First-principles data

DFT-r2SCAN gives PdPtZnAl [F-43m] a real relative permittivity (n² − k²) at 633 nm of -8.9 and an imaginary part of the dielectric function at 633 nm of 5.2.